Calculated properties

bare Si(100) in the p(2×2) buckled-dimer reconstruction, C atom (bonded to H and 2 C; one of 3 alike) of intact adsorbed pyridine, surface coverage 0.85 nm⁻² | PBEsol ΔSCF on r2SCAN+rVV10 geometries (remark: less sure, as electrons probably drifted into a level that the hole pulls down) | E_B(C 1s) (adsorbate-free surface E_vac = 0, calibrated to one experimental line) 290.43 eV
O(2×2)/Ru(0001) surface with hcp-site O at 1/4 ML coverage, C atom (bonded to 3 H, and to 3 Ru of the surface) of intact adsorbed CH3, surface coverage 0.99 nm⁻² | RPBE ΔSCF on r2SCAN+rVV10 geometries | Fermi-referenced C 1s XPS binding energy calibrated to a single measured peak 283.95 eV
α-quartz SiO2(0001) with 9.7 geminal silanols per nm², C atom (in C12H33N4Zr; bonded to 3 H and C; C-C 1.52 Å; one of 3 alike) of reacted Zr(NEtMe)4 (turned into C12H33N4Zr (with H from the slab, on O)), coverage 0.70 per nm² | HSE06 ΔSCF on r2SCAN+rVV10 geometries (remark: its lab check passed, but had no case like this; other products may be lower) | E_B(C 1s) (adsorbate-free surface E_vac = 0, calibrated to one experimental line) 290.04 eV
pristine TiN(100), C atom (bonded to 3 H and N; one of 6 alike) of intact adsorbed HfCp(NMe2)3, surface coverage 0.86 nm⁻² | PBEsol ΔSCF on r2SCAN+rVV10 geometries (remark: its lab check passed, but had no case like this; the hole is probably overscreened in this small cell) | Fermi-referenced C 1s XPS binding energy calibrated to a single measured peak 286.15 eV
pristine RuAl(110), C atom (in C4F3; bonded to 2 F and C) of reacted hexafluorobutadiene (split into 3 × F (on Al and Ru) and C4F3 (on Al and Ru)), surface coverage 1.00 nm⁻² | PBEsol ΔSCF on r2SCAN+rVV10 geometries (remark: its lab check passed, but had no case like this; other products may be lower) | Fermi-referenced C 1s XPS binding energy calibrated to a single measured peak 288.04 eV
Ir(111), with a quarter layer of O in fcc hollows (2×2), C atom (bonded to 3 H and C; 1.8 Å above the adsorbate-free surface's top heavy atom) of intact adsorbed C2H6, coverage 0.98 per nm² | r2SCAN ΔSCF on r2SCAN+rVV10 geometries | Fermi-referenced C 1s XPS binding energy calibrated to a single measured peak 283.48 eV
α-Al2O3 (0001) (hydroxylated, bridging OH: 15.3 nm⁻²), C atom (in C10H14IrO4; bonded to H and 2 C; C-C 1.39 to 1.42 Å) of the adsorbed product of the step O-H* + Ir(acac)3 → O-Ir(acac)2* + Hacac, surface coverage 0.73 nm⁻² | HSE06 ΔSCF on r2SCAN+rVV10 geometries (remark: its lab check passed, but had no case like this; the product may have lower forms) | E_B(C 1s) (adsorbate-free surface E_vac = 0, calibrated to one experimental line) 288.05 eV
pristine molybdenum (110) substrate, C atom (in C4H4S; bonded to H and C, and to 3 Mo of the surface) of reacted thiophene (rearranged), surface coverage 0.89 nm⁻² | RPBE ΔSCF on r2SCAN+rVV10 geometries (remark: its lab check passed, but had no case like this; other products may be lower) | Fermi-referenced C 1s XPS binding energy calibrated to a single measured peak 283.87 eV
bare, unpassivated (-111) surface of the monoclinic polymorph of HfO2, C atom (bonded to 3 H and C; 1.8 Å above the adsorbate-free surface's top heavy atom) of intact adsorbed GaEt3, surface coverage 0.76 nm⁻² | PBEsol ΔSCF on r2SCAN+rVV10 geometries (remark: its lab check passed, but had no case like this) | E_B(C 1s) (adsorbate-free surface E_vac = 0, calibrated to one experimental line) 289.69 eV
gaseous tricarbonyl(methylcyclopentadienyl)manganese (Mn(MeCp)(CO)3), C atom (bonded to H, 2 C and Mn; C-C 1.41 to 1.43 Å, C-Mn 2.14 Å; one of 2 alike), molecule in isolation | HSE06 ΔSCF on r2SCAN+rVV10 geometries (remark: its lab check passed, but lacked some of these elements) | E_B(C 1s) (E_vac = 0, calibrated to one experimental line) 290.96 eV | ΔE_B(C 1s) relative to C bound to 4 H in CH4(g) 0.12 eV
gaseous ethylbenzene (PhEt), C atom (bonded to 3 C), molecule in isolation | HSE06 ΔSCF on r2SCAN+rVV10 geometries | E_B(C 1s) (E_vac = 0, calibrated to one experimental line) 290.26 eV | ΔE_B(C 1s) relative to C bound to 4 H in CH4(g) -0.58 eV
pristine NiAl(110), C atom (bonded to H and 2 O, and to Ni of the surface) of intact adsorbed HCOOH, surface coverage 1.08 nm⁻² | PBEsol ΔSCF on r2SCAN+rVV10 geometries (remark: its lab check passed, but had no case like this) | Fermi-referenced C 1s XPS binding energy calibrated to a single measured peak 286.24 eV